atomic F adsorbed on Mo(111) | rev-vdW-DF2 | nearest surface Mo distance from adsorbate F: 1.89 angstrom